First-principles data

| Compound | Space group | Case | Method | Remark | Result |
|---|---|---|---|---|---|
| NdCr19O48 | P1, triclinic | - | r²SCAN+U | - | density 3.19 g/cc; ΔE vs. competing phases 18 meV atom⁻¹ |
| defect chalcopyrite MgGa2Se4 | - | - | r²SCAN+rVV10 | - | incompressibility 40 GPa |
| Au2O3 | Fdd2, orthorhombic | - | r²SCANh | - | theoretical energy band gap 2.21 eV |
| Sr2OsC2 | Pnma, orthorhombic | - | PBEsol | - | cell volume per atom 19.8 Å3/atom |
| Bi2ZnTiO6 | Pc, monoclinic | - | r2SCAN | - | cell volume per atom 13.7 Å3/atom |
| triclinic RuP4 | - | temperature: 300 | derived from AMSET without the carriers' screening of phonons (r²SCAN's bands fitted to HSE06's, with spin-orbit coupling), and from the phonons' Boltzmann equation (r²SCAN) | - | p-type zT_max at 600 K with κ_lat extrapolated from 300 K 0.17 |
| Nb2GaC MAX phase | P63/mmc, hexagonal | - | PBEsol | - | incompressibility 192 GPa |
| Li2In3Ge3 | P-3m1 | (01-11) surface | PBEsol | perhaps lowered by a distortion | E_surf 0.59 J/m2 |
| ScRhO3 | R3c, rhombohedral | - | r²SCAN+rVV10, without spin-orbit coupling, over all directions | - | me* 2.83 m_e |
| ordered Hg0.25Cd0.75Se | I-42m, tetragonal | - | r²SCAN+rVV10 | - | G 14 GPa; E 39 GPa |
| LiMg11HgAu5Al6O24 | P2/m, monoclinic | - | r²SCAN with independent particles and HSE06's gap, where absorption reaches 1 per μm | by direct transitions alone, 0.57 eV above the indirect gap | photon energy at α = 1 × 10⁴ cm⁻¹ 2.47 eV |
| ordered Au2Ga0.4Al6.6N7 | P3m1, trigonal | wavelength: 555, thickness: 200 | r²SCAN, from the optical spectrum | - | Drude plasma energy ħω_p 2.73 eV |
| PbCdSiSe4 | Fdd2, orthorhombic | - | HSE06 | - | theoretical direct band gap 2.73 eV |
| BaPd2Sb2 | P4/nmm, tetragonal | (100) surface | r2SCAN | - | work function 3.83 eV |
| Ag3AuIn2Ga2Te8 | P-4, tetragonal | - | r²SCAN's bands fitted to HSE06's (with spin-orbit coupling) | - | HSE06+SOC band gap of the bands used 0.68 eV |
| ordered RbW1.5Mo1.5Te1.5Se1.5 | P-6, hexagonal | - | r2SCAN | - | theoretical direct band gap 0.44 eV |
| stannite Cu2ZnGeS4 | - | - | Boltzmann equation in r²SCAN | - | Wigner coherence term as a fraction of the total lattice thermal conductivity at 300 K (r2SCAN, Boltzmann transport) 1.78 %; ratio of maximum to minimum directional lattice thermal conductivity at 300 K from the Boltzmann transport equation with the r2SCAN functional 1.15; lattice thermal conductivity along the least conductive direction at 300 K (BTE, r2SCAN) 8.39 W/(m·K); average phonon linewidth-to-frequency ratio at 300 K from the Boltzmann transport equation with r2SCAN 2.40 %; average κL (r2SCAN, 300 K) 9.2 W/(m·K) |
| YFe3IrAs12 | R-3, rhombohedral | temperature: 300 | r2SCAN | - | phonon thermal conductivity κph in the direction where it is highest, from the Boltzmann equation with r2SCAN at 300 K 1.65 W/(m·K); average lattice thermal conductivity κL at 300 K without isotope scattering (Boltzmann transport equation, r2SCAN) 1.52 W/(m·K); Γ_4ph/Γ_total of heat-carrying phonons at 300 K (r2SCAN, BTE) 21.0 %; mean free path above which phonons carry half of the heat at 300 K (Boltzmann transport, r²SCAN) 3.3 nm; a-axis lattice thermal conductivity at 300 K (r2SCAN, phonon BTE) 1.45 W/(m·K); b-axis lattice thermal conductivity at 300 K from the Boltzmann transport equation with r2SCAN 1.45 W/(m·K) |
| NaBa2CaHf3TaO12 | P1, triclinic | temperature: 300 | r2SCAN | - | phonon thermal conductivity κph in the direction where it is highest, from the Boltzmann equation with r2SCAN at 300 K 1.88 W/(m·K); average lattice thermal conductivity κL at 300 K without isotope scattering (Boltzmann transport equation, r2SCAN) 1.79 W/(m·K); Γ_4ph/Γ_total of heat-carrying phonons at 300 K (r2SCAN, BTE) 21.4 %; mean free path above which phonons carry half of the heat at 300 K (Boltzmann transport, r²SCAN) 2.0 nm; a-axis lattice thermal conductivity at 300 K (r2SCAN, phonon BTE) 1.65 W/(m·K); b-axis lattice thermal conductivity at 300 K from the Boltzmann transport equation with r2SCAN 1.87 W/(m·K) |
| ordered PbZr0.75Ti0.25O3 | Pm, monoclinic | - | HSE06 | - | net magnetic moment μ 0.00 μB/atom |
| MgIn3SnP5 | C2221, orthorhombic | - | r²SCAN+rVV10 | - | incompressibility 68 GPa |
| SmIn2Ga3O9 | P63cm, hexagonal | temperature: 300 | r2SCAN | - | phonon thermal conductivity κph in the direction where it is highest, from the Boltzmann equation with r2SCAN at 300 K 13.36 W/(m·K); average lattice thermal conductivity κL at 300 K without isotope scattering (Boltzmann transport equation, r2SCAN) 11.66 W/(m·K); Γ_4ph/Γ_total of heat-carrying phonons at 300 K (r2SCAN, BTE) 5.0 %; mean free path above which phonons carry half of the heat at 300 K (Boltzmann transport, r²SCAN) 97.0 nm; a-axis lattice thermal conductivity at 300 K (r2SCAN, phonon BTE) 10.49 W/(m·K); b-axis lattice thermal conductivity at 300 K from the Boltzmann transport equation with r2SCAN 10.49 W/(m·K) |
| LiY3MgAs4 | R3m, rhombohedral | temperature: 300, mass of: Y, mass: 150.4 | Boltzmann equation in r²SCAN+rVV10, with Y's mass set to 150.4 | - | coherence fraction κC/(κP + κC) at 300 K from r2SCAN BTE calculations with one element's mass modified 0.94 %; relative weight of four-phonon processes in the scattering of heat-conducting phonons at 300 K after changing the mass of one atomic species (r2SCAN Boltzmann transport) 6.4 %; mean free path above which phonons carry half of the heat at 300 K (Boltzmann transport equation, r²SCAN, altered mass for one element) 51.5 nm; κL along a at 300 K (BTE, r2SCAN, one element's mass modified) 8.19 W/(m·K); phonon thermal conductivity along the b axis at T = 300 K from r²SCAN Boltzmann transport calculations with the mass of one atomic species modified 8.19 W/(m·K); c-axis lattice thermal conductivity at 300 K from the Boltzmann transport equation in r2SCAN with the atomic mass of one element altered 5.93 W/(m·K) |
| Ta2Zn3Al14Ge | P4/nmm, tetragonal | - | r2SCAN | - | incompressibility 104 GPa |